- gaseous ZnCl2, from the crystal with space group P21/c, 12 formula units per primitive cell: rev-vdW-DF2 total dipole moment 0.00 D, lowest vibrational frequency in the harmonic approximation 107 cm^-1
- gaseous Si(OMe)3(OEt): PBE0-D3(BJ) permanent dipole moment 0.21 D, highest occupied molecular orbital (HOMO) energy -8.05 eV, calculated energy difference between the LUMO and the HOMO 7.92 eV, ZPE correction to the electronic energy 526.6 kJ/mol, standard-state entropy at 298 K 508 J/(mol K), wavenumber of the strongest IR-active mode in the harmonic approximation 1153 cm^-1
- gaseous Cu(hfac), name: (hexafluoroacetylacetonato)copper: ωB97M-V without VV10//ωB97X-D3(BJ) total dipole moment 2.86 D
- gaseous MoH(SiH3)(CO)5: ωB97X-D3(BJ) (remark: a species has a lower, rearranged form) permanent dipole moment 1.24 D